First-principles data

Crystal; Case; Method; Remark; Harmonic wavenumber (intensity-weighted mean) [cm-1]
low-cristobalite SiO2(101) (single-silanol coverage: 4.9 nm⁻²); band of the wag of CH2 bonded to C and N (2 modes per cell) at the reacting site after the step O-H* + SiMe3(NC4H8) → O-SiMe2(NC4H8)* + CH4, slab model with a cell area of 1.6 nm²; rev-vdW-DF2; "such values missed their lab check in r2SCAN+rVV10; the product may have lower forms"; 1327